DFT results

| Crystal | Case | Method | Remark | Core-level Ga 2p binding-energy shift (relative to its element's mean in the defect-free film) [eV] |
|---|---|---|---|---|
| amorphous InGaZnO4 (cooled at 3 K/ps) | Ga atom (neighbours O at 1.80, 1.84 and 1.91 Å; H at 1.59 Å; nearest metal Ga at 3.02 Å; 1.59 Å from the defect) at an O vacancy holding one H (charge -1; as H on metal; the missing O was bonded to 2 Ga and 2 Zn; nearest metals Zn at 1.3 Å, Zn at 1.6 Å, Ga at 2.3 Å, In at 2.8 Å and Ga at 3.2 Å) | LAK ΔSCF on r2SCAN geometries | not checked against measurements; a learned potential made the glass; it may ionize in a larger cell; metals trap two of the electrons, and in HSE06 such forms are almost never as stable as charge +1; without the cell's charged background, about 0.2 eV higher per unit of positive charge | -0.34 |